clean (0001) facet of Ru, reaction [C6H9]* + RuO4 → [C6H9]O2RuO2* at a full inhibitor layer of 1-hexyne (bound by BuCCH → C6H9* + ½ H2; 6.3 per nm²), less one molecule per cell,, 1.57 nm² cell
functional: r2SCAN+rVV10
reacting C-O distance at the transition state (shorter of two): 1.36 Å
reacting C-O distance at the transition state (longer of two): 1.86 Å